Simulation summary

1. 4L-WS2 (AbA/CaC/AcA/CaC), stacking notation starts at the bottom, capitals mark anions: DFT-LDA (remark: not checked against measurements) average electrostatic potential at the atoms of layer 2 relative to those of layer 1 (layers numbered from the bottom) 89.6 mV, average electrostatic potential at the atoms of layer 3 relative to those of layer 2 (layers numbered from the bottom) -0.2 mV, average electrostatic potential at the atoms of layer 4 relative to those of layer 3 (layers numbered from the bottom) -11.9 mV
2. 4L-WSe2 in the AbA-BcB-AbA-BcB configuration, stacking notation starts at the bottom, capitals mark anions: rev-vdW-DF2 with spin-orbit coupling (remark: not checked against measurements) average electrostatic potential at the atoms of layer 2 relative to those of layer 1 (layers numbered from the bottom) -40.5 mV, average electrostatic potential at the atoms of layer 3 relative to those of layer 2 (layers numbered from the bottom) 49.4 mV, average electrostatic potential at the atoms of layer 4 relative to those of layer 3 (layers numbered from the bottom) -59.9 mV
3. 5-layer stack of BN in Ab Ca Ab Ca Ab stacking, stacking notation starts at the bottom, capitals mark anions: r2SCAN+rVV10 (remark: not checked against measurements) average electrostatic potential at the atoms of layer 2 relative to those of layer 1 (layers numbered from the bottom) -90.2 mV, transferred electron density Δn from layer 1 (lower) to layer 2 (upper) 2.98 ×10¹² cm⁻², average electrostatic potential at the atoms of layer 3 relative to those of layer 2 (layers numbered from the bottom) 118.1 mV, transferred electron density Δn from layer 2 (lower) to layer 3 (upper) -3.28 ×10¹² cm⁻², average electrostatic potential at the atoms of layer 4 relative to those of layer 3 (layers numbered from the bottom) -118.1 mV, transferred electron density Δn from layer 3 (lower) to layer 4 (upper) 3.28 ×10¹² cm⁻²
4. 4-layer stack of H-MoTe2 in AbA BaB AcA CaC stacking, stacking notation starts at the bottom, capitals mark anions: rev-vdW-DF2 (remark: not checked against measurements) average electrostatic potential at the atoms of layer 2 relative to those of layer 1 (layers numbered from the bottom) 7.7 mV, average electrostatic potential at the atoms of layer 3 relative to those of layer 2 (layers numbered from the bottom) -54.6 mV, average electrostatic potential at the atoms of layer 4 relative to those of layer 3 (layers numbered from the bottom) -11.2 mV
5. stack of α-In2Se3-type In2S3 (fourfold side up), α-In2Se3-type In2S3 (fourfold side up) and α-In2Se3-type In2S3 (fourfold side down) (bottom to top) in AcBbA BaCcB CaAbC stacking, stacking notation starts at the bottom, capitals mark anions: DFT-LDA (remark: not checked against measurements; rough, as the gap is nearly or fully closed) average electrostatic potential at the atoms of layer 2 relative to those of layer 1 (layers numbered from the bottom) 1243.0 mV, average electrostatic potential at the atoms of layer 3 relative to those of layer 2 (layers numbered from the bottom) -116.1 mV
6. 5-layer stack of MoS2 in AbA BcB CbC AcA CbC stacking, stacking notation starts at the bottom, capitals mark anions: optB86b-vdW (remark: not checked against measurements) average electrostatic potential at the atoms of layer 2 relative to those of layer 1 (layers numbered from the bottom) -50.3 mV, average electrostatic potential at the atoms of layer 3 relative to those of layer 2 (layers numbered from the bottom) 0.1 mV, average electrostatic potential at the atoms of layer 4 relative to those of layer 3 (layers numbered from the bottom) 58.1 mV, average electrostatic potential at the atoms of layer 5 relative to those of layer 4 (layers numbered from the bottom) -65.3 mV
7. stack of α-In2Se3-type Ga2Se3 (fourfold side down), α-In2Se3-type Ga2Se3 (fourfold side down) and α-In2Se3-type Ga2Se3 (fourfold side up) (bottom to top) in AbBcA BaAcB AcBbA stacking, stacking notation starts at the bottom, capitals mark anions: optB86b-vdW (remark: not checked against measurements; rough, as the gap is nearly or fully closed) average electrostatic potential at the atoms of layer 2 relative to those of layer 1 (layers numbered from the bottom) -885.1 mV, average electrostatic potential at the atoms of layer 3 relative to those of layer 2 (layers numbered from the bottom) 27.1 mV
8. vertical stack of 4 MoSe2 monolayers arranged as AbA CaC AbA BaB, stacking notation starts at the bottom, capitals mark anions: rev-vdW-DF2 with spin-orbit coupling (remark: not checked against measurements) average electrostatic potential at the atoms of layer 2 relative to those of layer 1 (layers numbered from the bottom) 61.2 mV, average electrostatic potential at the atoms of layer 3 relative to those of layer 2 (layers numbered from the bottom) -51.9 mV, average electrostatic potential at the atoms of layer 4 relative to those of layer 3 (layers numbered from the bottom) -11.4 mV
9. 4-layer stack of InSe in AbbA BaaB AccA CaaC stacking, stacking notation starts at the bottom, capitals mark anions: optB86b-vdW (remark: not checked against measurements) average electrostatic potential at the atoms of layer 2 relative to those of layer 1 (layers numbered from the bottom) 20.9 mV, average electrostatic potential at the atoms of layer 3 relative to those of layer 2 (layers numbered from the bottom) -9.6 mV, average electrostatic potential at the atoms of layer 4 relative to those of layer 3 (layers numbered from the bottom) -18.6 mV
10. 4-layer stack of GaS in AbbA BccB AbbA BccB stacking, stacking notation starts at the bottom, capitals mark anions: DFT-LDA (remark: not checked against measurements) average electrostatic potential at the atoms of layer 2 relative to those of layer 1 (layers numbered from the bottom) -18.3 mV, average electrostatic potential at the atoms of layer 3 relative to those of layer 2 (layers numbered from the bottom) 24.7 mV, average electrostatic potential at the atoms of layer 4 relative to those of layer 3 (layers numbered from the bottom) -29.8 mV